KLiPb2Te3 (space group R3m) by r2SCAN → ΔHf -0.8 eV atom⁻¹
LiPbBi2 (space group P4/mmm, No. 123) by r2SCAN → ΔHf -0.1 eV atom⁻¹